Relaxed structures from a DFT study of an ordered monolayer of the sulfonic acid C10H5F17O3S (R-SO3H → RSO3* + ½ H2, R = 1H,1H,2H,2H-perfluorodecyl) on bare Al(111)

They can include metastable forms, forms that only their symmetry keeps from distorting, and reference structures, such as a clean host or a free molecule. Many lattices were held, and may come from another functional. Learned potentials proposed many of the starting structures, and made any amorphous part.

A slab (16 Al, 10 C, 17 F, 4 H, 3 O and 1 S atoms), relaxed in rev-vdW-DF2 with the first 8 atoms held:
51
Lattice="-5.6405 0 0 0 -4.8848 0 0 0 42" pbc="T T F"
Al -2.82 -3.257 1
Al 0 -3.257 1
Al -4.23 -0.814 1
Al -1.41 -0.814 1
Al -4.23 -4.071 3.303
Al -1.41 -4.071 3.303
Al -2.82 -1.628 3.303
Al 0 -1.628 3.303
Al -2.798 -4.864 5.643
Al -0.017 -4.862 5.646
Al -4.228 -2.454 5.632
Al -1.404 -2.424 5.696
Al -4.224 -0.81 7.895
Al -5.604 -3.264 8.102
Al -2.846 -3.261 8.08
Al -1.406 -0.773 8.065
O -0.167 -3.132 10.218
O -1.369 -0.982 10.189
O -2.642 -3.091 10.292
S -1.387 -2.396 10.649
H -5.355 -0.85 12.342
C -1.333 -2.318 12.423
H -2.186 -1.68 12.701
H -1.513 -3.338 12.793
H -4.842 -2.494 12.818
C -0.002 -1.745 12.92
F -4.037 -4.675 14.437
C -0.165 -1.359 14.38
F -1.063 -0.306 14.476
F -3.564 -1.914 14.886
F -0.699 -2.415 15.081
C -4.484 -0.919 15.083
C -4.596 -0.642 16.626
F -2.792 -3.973 16.731
F -5.518 -4.538 16.81
F -5.042 -1.786 17.217
F -2.353 -1.218 17.195
C -3.263 -0.212 17.342
C -3.431 -4.811 18.882
F -4.269 -3.746 19.037
F -1.487 -3.437 19.01
F -3.994 -1.023 19.461
C -2.099 -4.478 19.644
F -1.276 -0.682 19.6
C -2.308 -4.072 21.149
F -2.831 -2.815 21.193
F -0.065 -3.274 21.426
F -3.175 -0.048 21.755
C -1.002 -4.057 22.007
F -0.504 -0.416 22.167
F -1.297 -3.549 23.225

A slab (16 Al, 10 C, 17 F, 4 H, 3 O and 1 S atoms), relaxed in rev-vdW-DF2 with the first 8 atoms held:
51
Lattice="-5.6405 0 0 0 -4.8848 0 0 0 42" pbc="T T F"
Al -2.82 -3.257 1
Al 0 -3.257 1
Al -4.23 -0.814 1
Al -1.41 -0.814 1
Al -4.23 -4.071 3.303
Al -1.41 -4.071 3.303
Al -2.82 -1.628 3.303
Al 0 -1.628 3.303
Al -5.639 -4.841 5.643
Al -2.822 -4.842 5.636
Al -1.411 -2.458 5.67
Al -4.234 -2.448 5.663
Al -4.23 -0.783 7.919
Al -1.411 -0.787 7.86
Al -5.619 -3.239 8.211
Al -2.84 -3.22 8.18
O -2.631 -3.131 10.141
O -0.175 -3.323 10.18
S -1.453 -3.721 10.867
O -1.583 -0.261 11.083
H -0.909 -1.924 12.264
C -1.378 -2.899 12.446
H -3.396 -2.094 12.433
H -0.725 -3.538 13.06
C -2.769 -2.745 13.063
H -3.265 -3.722 13.174
F -2.067 -0.853 14.319
C -2.619 -2.119 14.437
F -4.743 -1.079 14.566
F -4.579 -3.204 15.186
F -1.753 -2.869 15.201
C -3.954 -1.987 15.23
C -3.793 -1.561 16.736
F -2.984 -0.461 16.779
F -0.087 -0.172 16.884
F -3.186 -2.589 17.395
F -0.3 -2.326 17.377
C -5.131 -1.237 17.49
C -4.955 -0.915 19.022
F -4.058 -4.778 19.151
F -1.108 -4.232 19.178
F -4.462 -2.023 19.644
F -1.57 -1.484 19.565
C -0.645 -0.496 19.747
C -0.501 -0.247 21.288
F -5.231 -4.138 21.492
F -2.344 -3.587 21.462
F -0.067 -1.385 21.901
C -1.823 -4.704 22.01
F -2.742 -0.808 21.957
F -1.533 -4.455 23.307

A slab (16 Al, 10 C, 17 F, 4 H, 3 O and 1 S atoms), relaxed in rev-vdW-DF2 with the first 8 atoms held:
51
Lattice="2.8203 4.8848 0 -2.8203 4.8848 0 0 0 42" pbc="T T F"
Al 0 1.628 1
Al -1.41 4.071 1
Al 1.41 4.071 1
Al 0 6.513 1
Al 0 3.257 3.303
Al -1.41 5.699 3.303
Al 1.41 5.699 3.303
Al 0 8.141 3.303
Al -1.405 2.454 5.648
Al 1.408 2.454 5.653
Al 0 4.866 5.676
Al 0.007 9.74 5.701
Al -0.012 1.682 7.936
Al 0.004 6.539 7.933
Al 1.392 4.088 8.291
Al -1.402 4.109 8.377
O 1.558 4.02 10.212
O -1.625 4.174 10.316
S -0.069 8.951 11.134
H -0.036 1.528 11.239
C -0.282 0.745 11.977
O -0.044 7.861 12.072
H 1.455 5.667 12.173
H -1.238 5.979 13.076
C -2.297 5.756 13.271
F 0.003 3.202 13.408
H -2.37 4.828 13.862
C -0.081 1.999 14.093
F 1.402 6.631 14.3
F -0.906 7.297 15.297
C 0.581 2.189 15.492
F 0.323 4.535 15.722
F 0.427 1.011 16.177
F -1.343 3.245 16.428
C 0.012 3.366 16.36
C 0.57 3.435 17.829
F 1.93 3.506 17.772
F 0.407 5.81 18.019
F 0.207 2.29 18.478
F -1.316 4.588 18.716
C 0.044 4.661 18.662
C 0.59 4.733 20.136
F 1.947 4.86 20.092
F 0.304 7.101 20.351
F 0.271 3.574 20.783
C 0.023 5.922 20.981
F -1.328 5.783 21.09
C 0.582 6.036 22.439
F 1.91 6.272 22.442
F -0.041 7.074 23.044
F 0.334 4.911 23.145

A slab (20 Al, 10 C, 17 F, 4 H, 3 O and 1 S atoms), relaxed in rev-vdW-DF2 with the first 10 atoms held:
55
Lattice="-7.0507 2.4424 0 0 -4.8848 0 0 0 42" pbc="T T F"
Al -2.82 -3.257 1
Al 0 -3.257 1
Al -4.23 -0.814 1
Al -1.41 -0.814 1
Al -5.64 1.628 1
Al -1.41 -4.071 3.303
Al -5.64 -1.628 3.303
Al -2.82 -1.628 3.303
Al 0 -1.628 3.303
Al -4.23 0.814 3.303
Al -1.434 -2.462 5.619
Al -5.627 -0.026 5.632
Al -7.049 2.43 5.625
Al -4.213 -2.43 5.66
Al -2.858 0.013 5.664
Al -1.425 -0.853 7.926
Al -0.005 -3.293 7.967
Al -5.641 1.606 7.958
Al -2.815 -3.26 8.237
Al -4.281 -0.841 8.338
O -2.858 -3.422 10.187
O -4.141 -0.629 10.316
S -3.025 0.174 10.946
O -1.799 -0.561 11.137
H -5.133 -2.764 11.855
H -5.784 0.496 12.221
C -3.631 0.673 12.539
C -5.048 1.254 12.533
H -2.882 -3.485 12.893
H -3.566 -0.231 13.161
F -0.066 -4.113 13.476
F -0.583 -1.366 13.801
C -5.352 1.705 13.953
C -6.837 2.101 14.229
F -4.556 -2.089 14.269
F -5.02 0.702 14.839
F -1.876 -3.365 15.343
F -2.434 -0.616 15.573
C -0.122 -0.048 15.739
C -1.608 0.37 16.031
F -6.352 -1.491 16.169
F -6.916 1.264 16.459
F -3.742 -2.786 17.146
F -4.214 -0.049 17.478
C -1.919 0.613 17.558
C -3.415 0.986 17.867
F -1.12 -3.259 18.001
F -1.621 -0.521 18.253
F -5.622 -2.188 18.984
F -6.022 0.58 19.416
C -3.715 1.279 19.377
C -5.211 1.622 19.692
F -2.963 -2.548 19.789
F -3.391 0.186 20.126
F -5.309 -2.975 21.009

A slab (20 Al, 10 C, 17 F, 4 H, 3 O and 1 S atoms), relaxed in rev-vdW-DF2 with the first 10 atoms held:
55
Lattice="-7.0507 2.4424 0 0 -4.8848 0 0 0 42" pbc="T T F"
Al -2.82 -3.257 1
Al 0 -3.257 1
Al -4.23 -0.814 1
Al -1.41 -0.814 1
Al -5.64 1.628 1
Al -1.41 -4.071 3.303
Al -5.64 -1.628 3.303
Al -2.82 -1.628 3.303
Al 0 -1.628 3.303
Al -4.23 0.814 3.303
Al -4.243 -2.431 5.619
Al -1.407 -2.428 5.632
Al -5.625 -0.02 5.657
Al -2.828 -0.034 5.652
Al -0.036 -0.02 5.653
Al -2.835 -3.235 7.903
Al -0.031 -3.262 8.006
Al -5.679 1.63 7.977
Al -4.271 -0.822 8.234
Al -1.398 -0.822 8.41
O -4.139 -0.816 10.174
O -1.686 -0.774 10.378
S -2.978 -0.289 10.978
O -3.03 -3.74 11.163
H -5.203 -1.695 12.222
H -2.741 -2.094 12.471
C -3.15 -1.081 12.572
C -4.634 -1.089 12.945
H -5.047 -0.069 12.94
H -2.541 -0.481 13.265
F -6.982 2.254 13.933
C -4.843 -1.673 14.324
F -4.35 -2.967 14.377
F -6.89 -0.483 14.466
C -6.35 -1.711 14.737
F -4.163 -0.943 15.274
F -1.875 -3.907 15.983
F -1.341 -1.176 16.006
C -6.622 -2.049 16.245
C -1.07 0.039 16.565
F -5.843 1.774 16.597
F -6.254 -0.967 16.989
F -3.105 -1.694 17.869
F -3.722 0.44 17.898
C -1.395 -0.035 18.102
C -2.866 -0.477 18.437
F -1.191 -3.691 18.655
F -0.527 -0.925 18.666
F -4.988 -2.172 19.719
F -5.525 -0.05 19.9
C -3.179 -0.597 19.968
C -4.655 -1 20.303
F -2.363 -1.544 20.515
F -2.941 0.597 20.582
F -4.76 -1.141 21.644

A slab (20 Al, 10 C, 17 F, 4 H, 3 O and 1 S atoms), relaxed in rev-vdW-DF2 with the first 10 atoms held:
55
Lattice="-7.0507 2.4424 0 0 -4.8848 0 0 0 42" pbc="T T F"
Al -2.82 -3.257 1
Al 0 -3.257 1
Al -4.23 -0.814 1
Al -1.41 -0.814 1
Al -5.64 1.628 1
Al -1.41 -4.071 3.303
Al -5.64 -1.628 3.303
Al -2.82 -1.628 3.303
Al 0 -1.628 3.303
Al -4.23 0.814 3.303
Al -1.423 -2.429 5.615
Al -5.636 0.014 5.63
Al -4.267 -2.462 5.654
Al -2.804 -0.019 5.654
Al -0.009 -0.033 5.654
Al -0.01 -3.231 7.899
Al -2.848 -3.247 7.976
Al -4.25 -0.826 8.003
Al -1.445 -0.809 8.253
Al -5.62 1.605 8.38
O -1.305 -0.701 10.192
O -5.902 1.582 10.354
S -0.084 -0.26 10.963
O -0.003 -3.711 11.135
H -0.487 -2.081 12.36
H -2.245 0.052 12.446
C -0.334 -1.012 12.56
H -6.454 1.571 13.13
C -1.543 -0.319 13.209
F -2.88 -2.288 13.344
H -1.22 -4.344 13.813
F -4.316 -0.023 13.894
C -2.321 -1.269 14.094
C -3.478 -0.542 14.85
F -1.485 -1.863 15.018
F -5.05 -2.296 15.094
F -2.917 0.487 15.556
C -4.335 -1.398 15.841
F -6.027 0.282 15.917
F -0.186 -4.421 16.621
F -3.503 -2.065 16.687
C -5.332 -0.568 16.726
C -6.376 -1.424 17.525
F -4.591 0.15 17.614
F -0.78 -2.027 17.933
F -5.711 -2.414 18.187
F -2.088 0.426 18.413
C -0.16 -3.056 18.583
C -1.254 -3.891 19.328
F -6.362 -0.114 19.526
F -2.871 -2.14 19.686
F -0.635 0.013 20.051
C -2.159 -3.094 20.326
F -3.026 0.917 20.889
F -1.426 -2.521 21.302

A slab (24 Al, 10 C, 17 F, 4 H, 3 O and 1 S atoms), relaxed in rev-vdW-DF2 with the first 12 atoms held:
59
Lattice="-1.4101 7.3272 0 -5.6405 0 0 0 0 42" pbc="T T F"
Al -5.641 1.628 1
Al -2.82 1.628 1
Al -4.23 4.071 1
Al -1.41 4.071 1
Al -5.641 6.513 1
Al -2.82 6.513 1
Al -4.23 0.814 3.303
Al -1.41 0.814 3.303
Al -5.641 3.257 3.303
Al -2.82 3.257 3.303
Al -4.23 5.699 3.303
Al -1.41 5.699 3.303
Al -2.817 4.857 5.627
Al -7.04 7.302 5.635
Al -4.25 7.305 5.631
Al -4.227 2.45 5.651
Al -1.411 2.447 5.655
Al -5.64 4.881 5.667
Al -2.84 6.472 7.94
Al -5.657 1.605 7.976
Al -2.83 1.593 8.008
Al -4.207 4.013 8.214
Al -1.445 4.005 8.205
Al -5.664 6.522 8.166
O -5.697 6.322 10.234
O -4.403 4.218 10.351
O -1.224 4.151 10.359
S -5.652 4.918 10.741
F -3.262 6.553 11.966
C -5.687 5.044 12.54
H -5.836 7.204 12.455
H -1.084 4.788 12.796
F -2.86 1.747 12.897
H -5.02 4.255 12.918
C -5.364 6.435 13.084
C -3.886 6.737 13.178
F -0.787 1.08 13.338
C -2.109 0.865 13.628
F -3.256 5.872 14.07
H -5.792 6.517 14.094
F -1.264 3.286 14.719
F -3.46 3.254 15.088
C -2.297 1.182 15.155
C -2.262 2.722 15.467
F -3.501 0.693 15.59
F -1.302 0.559 15.851
F -1.346 5.316 16.389
C -1.998 3.091 16.968
F -3.432 4.997 17.102
F -0.731 2.697 17.288
C -2.13 4.628 17.278
F -2.892 2.407 17.741
F -6.633 7.295 18.235
C -1.695 5.049 18.722
F -6.027 4.718 18.923
F -3.087 7.017 18.853
C -1.821 6.58 19.028
F -2.47 4.379 19.623
F -1.467 6.784 20.316

A slab (24 Al, 10 C, 17 F, 4 H, 3 O and 1 S atoms), relaxed in rev-vdW-DF2 with the first 12 atoms held:
59
Lattice="-8.4608 0 0 0 -4.8848 0 0 0 42" pbc="T T F"
Al -5.641 -3.257 1
Al -2.82 -3.257 1
Al 0 -3.257 1
Al -7.051 -0.814 1
Al -4.23 -0.814 1
Al -1.41 -0.814 1
Al -7.051 -4.071 3.303
Al -4.23 -4.071 3.303
Al -1.41 -4.071 3.303
Al -5.641 -1.628 3.303
Al -2.82 -1.628 3.303
Al 0 -1.628 3.303
Al -5.667 -4.852 5.679
Al -2.821 -4.87 5.691
Al -7.017 -2.409 5.696
Al -4.244 -2.448 5.676
Al -1.421 -2.427 5.665
Al -8.448 -0.003 5.657
Al -0.004 -3.254 7.957
Al -4.237 -0.782 7.984
Al -2.805 -3.244 8.082
Al -1.436 -0.809 8.054
Al -7.071 -0.776 8.244
Al -5.605 -3.233 8.34
O -7.013 -0.927 10.175
O -5.719 -3.014 10.302
S -6.767 -2.167 10.994
O -7.96 -2.885 11.355
H -4.51 -0.267 11.483
H -3.897 -1.887 11.932
C -4.552 -1.06 12.248
C -5.983 -1.557 12.469
F -2.241 -4.116 12.684
H -6.658 -0.761 12.821
H -6.02 -2.392 13.181
F -1.855 -1.344 13.246
C -4.048 -0.492 13.564
C -2.512 -0.201 13.613
F -4.71 -4.185 13.834
F -0.07 -3.428 14.223
F -4.351 -1.352 14.593
F -8.248 -0.665 14.8
C -1.979 -4.624 15.02
C -0.43 -4.385 15.124
F -2.615 -3.461 15.344
F -6.479 -2.774 15.793
F -2.304 -0.691 15.94
F -6.222 -0.01 16.392
C -8.411 -3.944 16.563
C -6.86 -3.728 16.694
F -0.572 -2.772 16.883
F -4.34 -2.233 17.368
F -0.32 -0.013 17.463
F -4.202 -4.294 18.118
C -6.383 -3.27 18.116
C -4.832 -3.108 18.268
F -6.946 -2.063 18.407
F -6.781 -4.18 19.05
F -4.578 -2.64 19.512

A slab (24 Al, 10 C, 17 F, 4 H, 3 O and 1 S atoms), relaxed in rev-vdW-DF2 with the first 12 atoms held:
59
Lattice="-1.4101 7.3272 0 -5.6405 0 0 0 0 42" pbc="T T F"
Al -5.641 1.628 1
Al -2.82 1.628 1
Al -4.23 4.071 1
Al -1.41 4.071 1
Al -5.641 6.513 1
Al -2.82 6.513 1
Al -4.23 0.814 3.303
Al -1.41 0.814 3.303
Al -5.641 3.257 3.303
Al -2.82 3.257 3.303
Al -4.23 5.699 3.303
Al -1.41 5.699 3.303
Al -2.821 0 5.637
Al -1.42 2.447 5.647
Al -5.639 4.858 5.638
Al -2.815 4.854 5.645
Al -1.406 7.308 5.645
Al -4.211 2.441 5.655
Al -5.656 1.591 7.959
Al -5.666 6.48 7.999
Al -2.829 6.48 7.976
Al -2.829 1.543 8.209
Al -4.268 4.046 8.158
Al -1.404 4.051 8.203
O -2.841 1.77 10.281
O -4.089 3.908 10.321
O -1.618 3.914 10.345
S -2.855 3.193 10.734
F -2.124 6.145 12.275
C -2.9 3.078 12.515
H -3.609 2.257 12.707
H -4.23 4.79 12.716
H -1.896 2.748 12.817
C -3.37 4.339 13.239
C -2.312 5.418 13.422
F -1.084 4.866 13.767
F -5.287 0.704 13.911
H -3.714 4.033 14.238
F -3.82 7.091 14.166
C -2.698 6.405 14.568
C -0.213 0.124 15.012
F -1.362 2.216 15.091
F -3.012 5.664 15.68
F -6.29 6.81 15.719
C -0.81 1.268 15.915
F -4.245 2.17 16.115
F -5.569 4.311 16.429
F -1.784 0.757 16.717
C -5.394 1.973 16.832
C -5.884 3.37 17.366
F -1.598 3.346 17.52
F -5.121 1.155 17.886
F -4.616 6.055 18.273
F -3.922 3.491 18.727
C -5.255 3.785 18.737
F -6.687 5.698 18.936
C -5.4 5.304 19.077
F -5.862 3.074 19.728
F -5.018 5.503 20.356
